Simulation summary

Compound	Space group	Theory	Remark	Result
CrTiSiC₃	P3m1, No. 156	MACE-MPA-0 (machine-learned potential)	-	isotropic shear modulus μ (Hill approximation) 64.29 GPa; Young's modulus (Voigt–Reuss–Hill average) 168.3 GPa; second-order elastic constant C11 256.2 GPa; second-order elastic constant C12 109.3 GPa; second-order elastic constant C13 82.03 GPa; second-order elastic constant C33 261.3 GPa
Sc₂NS	R3m, No. 160	PET-OMat-S (machine-learned potential)	-	isotropic shear modulus μ (Hill approximation) 91.23 GPa; Young's modulus (Voigt–Reuss–Hill average) 222.3 GPa; second-order elastic constant C11 244.6 GPa; second-order elastic constant C12 67.86 GPa; second-order elastic constant C13 67.29 GPa; second-order elastic constant C33 294.5 GPa
HfSSe	Pnma, No. 62	PET-OMAD-S (machine-learned potential)	-	isotropic shear modulus μ (Hill approximation) 38.80 GPa; Young's modulus (Voigt–Reuss–Hill average) 100.4 GPa; VRH Poisson's ratio 0.293; v_L (polycrystal) 4.120 km s⁻¹; transverse sound velocity v_t of the polycrystalline aggregate 2.228 km s⁻¹; θ_D from elastic constants 270.5 K
ordered Fe₂Ga₀.₅Al₀.₅Sn	Pmmm, No. 47	MACE-MPA-0 (machine-learned potential)	doubtful: it relaxed to a cell whose proportions differ from the given one's by over 8%	isotropic shear modulus μ (Hill approximation) 41.38 GPa; Young's modulus (Voigt–Reuss–Hill average) 110.7 GPa; VRH Poisson's ratio 0.338; v_L (polycrystal) 4.552 km s⁻¹; transverse sound velocity v_t of the polycrystalline aggregate 2.252 km s⁻¹; θ_D from elastic constants 310.9 K
Hf4Nb3	I4/mmm	PET-OMat-S (machine-learned potential)	-	isotropic shear modulus μ (Hill approximation) 33.24 GPa; Young's modulus (Voigt–Reuss–Hill average) 90.96 GPa; second-order elastic constant C11 151.9 GPa; second-order elastic constant C12 106.3 GPa; second-order elastic constant C13 93.20 GPa; second-order elastic constant C33 148.7 GPa
ordered Mg₀.₂₅Hg₀.₂₅Zn₀.₅S	P3m1, No. 156	MACE-MPA-0+D3(BJ) (machine-learned potential)	-	isotropic shear modulus μ (Hill approximation) 21.73 GPa; Young's modulus (Voigt–Reuss–Hill average) 58.79 GPa; second-order elastic constant C11 94.99 GPa; second-order elastic constant C12 54.60 GPa; second-order elastic constant C13 45.41 GPa; second-order elastic constant C33 118.8 GPa
ordered Al₀.₅In₀.₅GaO₃	Cm, No. 8	rVV10	-	isotropic shear modulus μ (Hill approximation) 46.84 GPa; Young's modulus (Voigt–Reuss–Hill average) 117.6 GPa; max. Γ phonon freq. (computed cell) 700.4 cm-1; mixing energy relative to InGaO₃ and AlGaO₃ in the Cmc21 structure 27.99 meV per atom; VRH Poisson's ratio 0.255
RbK4AuP2	R-3m	MACE-MPA-0+D3(BJ) (machine-learned potential)	-	isotropic shear modulus μ (Hill approximation) 7.97 GPa; Young's modulus (Voigt–Reuss–Hill average) 21.53 GPa; second-order elastic constant C11 43.22 GPa; second-order elastic constant C12 20.12 GPa; second-order elastic constant C13 9.25 GPa; second-order elastic constant C33 52.40 GPa
Ta₅MoN₆	P-62m, No. 189	PET-OMat-S (machine-learned potential)	-	isotropic shear modulus μ (Hill approximation) 208.0 GPa; Young's modulus (Voigt–Reuss–Hill average) 519.4 GPa; second-order elastic constant C11 627.9 GPa; second-order elastic constant C12 197.8 GPa; second-order elastic constant C13 183.1 GPa; second-order elastic constant C33 721.8 GPa
Ta₅NbN₆	P-62m, No. 189	PET-OMat-S (machine-learned potential)	-	isotropic shear modulus μ (Hill approximation) 177.9 GPa; Young's modulus (Voigt–Reuss–Hill average) 455.7 GPa; max. Γ phonon freq. (computed cell) 633.6 cm-1; mixing energy relative to NbN and TaN in the P63/mmc structure -5.476 meV per atom; VRH Poisson's ratio 0.281; v_L (polycrystal) 6.483 km s⁻¹
RbMgSbI₆	P312, No. 149	DFT-PBEsol	-	isotropic shear modulus μ (Hill approximation) 4.00 GPa; Young's modulus (Voigt–Reuss–Hill average) 10.58 GPa; second-order elastic constant C11 21.95 GPa; second-order elastic constant C12 10.71 GPa; second-order elastic constant C13 8.04 GPa
Ba₄AsBr₂Cl₃	Imm2, No. 44	DFT-PBEsol	-	isotropic shear modulus μ (Hill approximation) 11.11 GPa; Young's modulus (Voigt–Reuss–Hill average) 28.66 GPa; max. Γ phonon freq. (computed cell) 163.1 cm-1; mixing energy relative to Ba₄AsBr₅ and Ba₄AsCl₅ in the Immm structure 8.309 meV per atom; VRH Poisson's ratio 0.290; v_L (polycrystal) 3.054 km s⁻¹